{"compound": "non-crystalline In-Zn oxide of metal composition In:Zn = 5:1", "system": "interstitial H (charge -1)", "method": "DFT (r2SCAN)", "remark": "not checked against measurements; a learned potential made the glass; without the cell's charged background, about 0.2 eV higher per unit of positive charge; with the core hole its sign may differ; some sites aren't minima in HSE06; some sites include a lasting rearrangement of the glass; most sites probably have a lower form", "initial-state O 1s core-level shift (CLS) in binding energy versus the same atoms in the pristine host, averaged first over O within a 4 Å radius of the defect and then over 30 defect sites [eV]": -0.08, "initial-state O 1s core-electron binding energy shift (ΔCEBE) from the same atoms in the defect-free host, averaged over O within 4 Å of the defect, minimum of 30 sites sampled [eV]": -0.24, "initial-state O 1s binding energy shift (averaged over O atoms within 4 Å of the defect, relative to the same atoms in the defect-free structure, maximum of 30 sites) [eV]": 0.19}
{"compound": "amorphous phase of In-Ga-Zn-O with 3:2:1 cation stoichiometry", "system": "In atom (bonded to 6 O; 2.87 Å from the defect) at interstitial H (charge -1; as a hydroxyl; nearest metals Ga at 2.3 Å, Ga at 2.6 Å, Zn at 2.6 Å, Ga at 2.7 Å and In at 2.9 Å)", "method": "DFT (r2SCAN)", "remark": "such values missed their lab check, which had only other elements; a learned potential made the glass; it may ionize in a larger cell; metals trap two of the electrons, and in HSE06 such forms are almost never as stable as charge +1", "¹¹⁵In quadrupolar coupling constant C_Q [MHz]": 154, "quadrupolar asymmetry": 0.84}
{"compound": "neutral Si–Ge bond hydrolysis in SiH2(GeH3)–GeH3 (SiGe cluster model) in water", "system": "+6 explicit H2O, pure H2O, associative", "method": "ωB97M-V/C-PCM//B3LYP-D4", "remark": "this method missed its lab check; the change with temperature is unreliable; ωB97M-V's barriers for Ge and SiGe are far above those from measured etch rates", "per-bond log10 TST rate (rate in s⁻¹) in water alone at T = 80 °C": -5.3, "per-bond log10 TST rate (rate in s⁻¹) in water alone at T = 160 °C": -3.6}
{"compound": "vacant O site near the interface of (001)-oriented monoclinic ZrO2 on amorphous SiO2", "system": "interface 2 + 2.6 Å into m-ZrO2, 4 zirconium neighbours", "method": "DFT (r2SCAN)", "remark": "one site in one model; shallow levels aren't counted", "stable charge state with the Fermi level at the VBM of monoclinic ZrO2 [e]": 2, "equilibrium charge state q for EF at the monoclinic ZrO2 CBM [e]": 0.00}
{"compound": "reconstructed bare m-HfO2 (001), with O swapped for 2 Cl at 5.7 nm⁻²", "system": "recoil ejection of HfCl4 from the surface, outward normal recoil on the HfCl4 moiety as a whole, bridging ligands shared with neighbours included, surface coordination 2 Hf-O/3 Cl-Hf, Hf 2.26 Å down from the highest atom, 1.06 nm² surface cell, 0 K", "method": "DFT (r2SCAN)", "remark": "not checked against measurements", "single-point removal energy of neutral HfCl4 with no geometry optimization [eV]": 8.60}
{"compound": "amorphous SiO2 with 4.1 OH per nm²", "system": "band of the O-C stretch of CH3 bonded to O (3 modes per cell) at the reacting site after the step O-H* + Si(nPr)(OMe)3 → O-Si(nPr)(OMe)2* + MeOH, 1.5 nm² cell", "method": "DFT (PBEsol)", "remark": "such values missed their lab check in r2SCAN+rVV10; one small patch, and a learned potential made the glass; another conformer than in r2SCAN+rVV10; the product may have lower forms", "harmonic freq. (intensity-weighted avg.) [cm-1]": 1087}
{"compound": "an adlayer of CH3O on Ir(100)", "system": "1.19 nm² cell", "method": "r2SCAN+rVV10//rev-vdW-DF2", "remark": "at best metastable in rev-vdW-DF2; a forced packing, past saturation", "mean formation energy per adsorbate at 11.8 per nm², referenced to CH4(g), H2O(g) and H2(g) [eV]": 1.62}
{"compound": "NiSi2", "space_group": "Fm-3m, no. 225", "system": "sodium diffusion by exchange with a vacancy, substitutional on the Si site, paired with V_Si", "method": "RPBE on r2SCAN geometries", "remark": "not checked against measurements; activation energies built on it missed their lab check", "activation energy for migration in three dimensions [eV]": 1.40, "highest transition-state energy among the impurity hops, referenced to the ground-state impurity–vacancy complex [eV]": 1.40}
{"compound": "anatase TiO2 (I41/amd) containing 1.8×10²¹ cm⁻³ substitutional F on O sites (3.12% site fraction)", "system": "periodic dopants in charge state q = 0, undoped lattice parameters from r2SCAN, w/o SOC", "method": "TASK on r2SCAN geometries", "remark": "the same calculation in HSE06 missed its lab check", "Fermi level position with respect to the valence band edge (EF − Ev) [eV]": 3.581, "conduction-electron optical mass m_opt [m0]": 1.18, "bare plasma energy [eV]": 1.46}
{"compound": "MgZnO2 (Pmc2₁) with 3.12% Ga on the Mg site, 6.6×10²⁰ Ga atoms/cm³", "system": "chemically ordered alloy, periodic neutral impurities, r2SCAN lattice of the undoped host, spin-orbit coupling neglected", "method": "DFT (r2SCAN)", "remark": "not checked against measurements", "shift of the lowest VBM sublevel (doped − undoped) [eV]": -0.051, "VBM spectral weight (lowest split component) [%]": 25, "change in energy with doping of the next-to-lowest level arising from valence band edge splitting [eV]": 0.007, "spectral weight in the next-to-lowest level arising from valence band edge splitting [%]": 68}
{"compound": "LiF(100)", "system": "ligand transfer F* + NbCl5 → Cl* + NbFCl4, which hands Cl to a top Li atom (originally bonded to 5 F), 1.18 nm² cell", "method": "HSE06-D3(BJ)//r2SCAN+rVV10", "remark": "not checked against measurements", "E_ads before reaction (negative = bound) [eV]": -1.58, "energy of the separated products relative to the separated reactants [eV]": -0.04, "final-state energy before desorption, relative to the separated reactants [eV]": -1.37, "desorption energy of the volatile product [eV]": 1.33}
{"compound": "sapphire (Al2O3)", "system": "cobalt substitutional on aluminum, charge -1, spin 3/2, about C3 symmetry, nucleus: Co with 6 O at 1.97 to 2.14 Å, part of the defect and with the most spin", "method": "DD-PBE0 on HSE06 geometries", "remark": "transition-metal guests' couplings missed their lab check; the orbital term is left out, and may be large", "⁵⁹Co Fermi contact coupling constant [MHz]": -169, "anisotropic ⁵⁹Co hyperfine parameter b (A∥ = a + 2b) [MHz]": 23.2}
{"compound": "reaction Si2H6* → 2 SiH3* on Si-terminated TaSi2(10-12) precovered with 6.5 I per nm²", "system": "A = 1.53 nm²", "method": "harmonic transition-state theory on rev-vdW-DF2", "remark": "this method missed its lab check on clean surfaces' barriers; the surface itself rearranges; the layer rearranges into a higher form than its reference, and a lower one may exist; an adsorbed state may be short-lived; the search may have missed a lower arrangement of the layer; no saddle, and the path may rise further", "log10 kb (s⁻¹ per site, unit coverages) at 300 °C": 9.4}
{"compound": "AlMo3", "space_group": "Pm-3n, no. 223", "system": "zirconium substitutional on aluminum, Δμi ≤ 0 and vacancy E_f ≥ 0 as the only bounds on the rich limits, no limits from other compounds", "method": "DFT (r2SCAN)", "remark": "not checked against measurements", "heat of solution of bulk zirconium at the Mo-rich limit [eV]": 1.10, "heat of solution of bulk zirconium at the Al-rich limit [eV]": 2.13}
{"compound": "the reaction C6H6* → cyclo[CCHCHCHCHCH]* + H* on Si/Ti-terminated Ti5Si3(0001)", "method": "harmonic transition-state theory on rev-vdW-DF2", "remark": "this method missed its lab check on barriers; the program warned about an electronic state", "lg(k_fwd/s⁻¹) at 200 °C": 4.3, "lg(k_fwd/s⁻¹) at 300 °C": 5.8, "lg(k_fwd/s⁻¹) at 400 °C": 6.9, "log10 kb (s⁻¹ per site, unit coverages) at 300 °C": -2.0, "log10 of the reactive sticking probability at 300 °C": 0.0}
{"compound": "bare Pt(111)", "system": "C atom (in C2H5Al; bonded to 3 H and C) of reacted AlEt3 (split into C2H5Al (on Pt) and 2 × C2H5 (on Pt)), coverage 0.94 per nm²", "method": "r2SCAN ΔSCF on r2SCAN+rVV10 geometries", "remark": "not checked against measurements; other products may be lower; a charge-transfer final state, so the main line may lie higher", "core-level C 1s binding-energy shift (relative to C bonded to 3 H and C in gaseous AlEt3, after adding the adsorbate-free surface's work function) [eV]": -0.23, "final-state (screening) part of the C 1s shift (relative to C bonded to 3 H and C in gaseous AlEt3, after adding the adsorbate-free surface's work function) [eV]": -1.61}
{"compound": "non-crystalline Ga-Zn oxide of metal composition Ga:Zn = 5:1", "system": "O atom (bonded to 3 Ga; 2.60 Å from the defect) (the lower in shift of 2 such) at an O vacancy with one H 2.4 Å away (charge -1; as H on metal; the missing O was bonded to 2 Ga and 1 Zn; the metals nearest to the vacant site are Ga at 1.5 Å, Zn at 1.7 Å, Ga at 2.1 Å, Ga at 2.6 Å and Ga at 2.9 Å)", "method": "DFT (r2SCAN)", "remark": "not checked against measurements; a learned potential made the glass; metals trap two of the electrons; without the cell's charged background, about 0.2 eV higher per unit of positive charge; with the core hole its sign may differ", "initial-state O 1s core-level shift (CLS) from the mean O binding energy in the defect-free film [eV]": -0.07, "ΔEB(O 1s, initial state) with respect to the same site in the defect-free cell [eV]": -0.68}
{"compound": "product complex of the gas-phase ligand exchange Mo((CH3)3CN)2Cl2 + Al(CH3)3 → Mo((CH3)3CN)2(CH3)Cl + Al(CH3)2Cl", "system": "spin singlet", "method": "ωB97X-D3(BJ)", "molar entropy at 298 K and 1 bar referenced to the isolated reactants [J/(mol K)]": -214.6, "additional inter-reactant N–Al bond distance [Å]": 1.97, "bond order (Mayer) of the additional N···Al bonding interaction between the reactants": 0.57, "sum of Hirshfeld atomic charges Σq over the fragment from reactant 1 [e]": 0.15}
{"compound": "amorphous phase of In-Ga-Zn-O with 1:3:6 cation stoichiometry", "system": "Zn atom (bonded to 4 O at 1.90 to 2.06 Å), pristine, quenched model 7", "method": "HSE06 on r2SCAN geometries", "remark": "such values missed their lab check; a learned potential made the glass", "C_Q(⁶⁷Zn) [MHz]": 25.6}
{"compound": "Ta(110) clean surface", "system": "reaction GaMe3 → GaMe2* + Me* (dissociative adsorption), surface supercell of 1.23 nm²", "method": "RPBE//r2SCAN+rVV10", "remark": "r2SCAN+rVV10 missed its lab check on barriers", "activation barrier from the adsorbed state [eV]": 0.12, "ETS relative to separated reactants [eV]": -0.51, "backward reaction barrier [eV]": 1.01}
{"compound": "amorphous phase of In-Ga-Zn-O with 2:3:1 cation stoichiometry", "system": "In atom (bonded to 6 O at 2.13 to 2.42 Å), pristine, quenched model 5", "method": "HSE06 on r2SCAN geometries", "remark": "such values missed their lab check, which had only other elements; a learned potential made the glass", "¹¹⁵In quadrupolar coupling constant C_Q [MHz]": -109}
{"compound": "elementary step SiHCl3* → SiHCl2* + Cl* on NiSi(111) (Ni/Si termination) precovered with 1.9 ethylcyclopentadienyl (EtCp) per nm²", "system": "A = 1.54 nm²", "method": "RPBE//rev-vdW-DF2", "remark": "the layer rearranges into a higher form than its reference, and a lower one may exist; the clean surface was searched harder than the layer; the clean surface's cell may differ in width", "ETS(covered) − ETS(clean), both relative to the gas phase [eV]": 0.59}
{"compound": "rock salt MgO", "system": "gallium substitutional on magnesium paired with a scandium substitutional on magnesium, most stable configuration of each charge state", "method": "hybrid DFT (HSE06)", "remark": "the supercell may bias an open shell's anisotropy; not checked against measurements", "lowest principal value of the defect elastic dipole, q = -1, Fermi energy at the valence-band maximum (expansion positive) [eV]": 15.3, "elastic dipole tensor, middle principal component, q = -1, EF at VBM, positive if the defect expands the lattice [eV]": 21.7, "P_max(q = -1, EF = E_VBM), largest eigenvalue of the elastic dipole tensor (positive = expansion) [eV]": 23.1}
{"compound": "Si(100)-(2×1), with one OH and one H on each dimer, and every OH on the same side of the row", "system": "C atom (in C4H12O4Ti; bonded to 3 H and O; C-O 1.40 Å; one of 3 alike) of reacted Ti(OMe)4 (turned into C4H13O5Ti (with OH from the slab, on Si)), coverage 0.85 per nm²", "method": "HSE06 ΔSCF on r2SCAN+rVV10 geometries", "remark": "its lab check passed, but had no case like this; the surface is metastable, as it has a lower form; other products may be lower", "C 1s core-level binding energy (CLBE, from the surface's pre-adsorption vacuum level, aligned to one measured peak) [eV]": 291.34}